Calculated properties

With PET-OMat-S (machine-learned potential), we obtain for the (010) face of orthorhombic Ba<sub>2</sub>IrPdIn<sub>4</sub> (Amm2, #38) (4.5 Å thick film) a surface energy per unit area of 0.65 J/m2. With PBEsol, we obtain for the (100) face of tetragonal TiMoN (P4/nmm, #129) (4.6 Å thick film) a surface energy per unit area of 2.99 J/m2.